| Formula | Symmetry | Case | Method | Remark | log₁₀(N_vac/N_host) for a trapped S fraction of 0.5 at T = 100 °C | log₁₀(N_vac/N_host) for a trapped S fraction of 0.5 at T = 400 °C | log₁₀(N_vac/N_host) for a trapped S fraction of 0.5 at T = 800 °C |
|---|---|---|---|---|---|---|---|
| RhSi | Pnma | S trapped at a vacancy of Si | RPBE on rescaled r2SCAN geometries | not checked against measurements | -66.9 | -37.5 | -23.8 |
| AuAl2 (purple plague) | Fm-3m, cubic | S bound to the Al vacancy | r2SCAN+rVV10 on rescaled r2SCAN geometries | not checked against measurements; the lowest interstitial has a host atom off its site, which may take a high barrier to reach; in the undisturbed crystal it would dissolve less, bind to vacancies more strongly and perhaps move faster | -27.8 | -15.4 | -9.7 |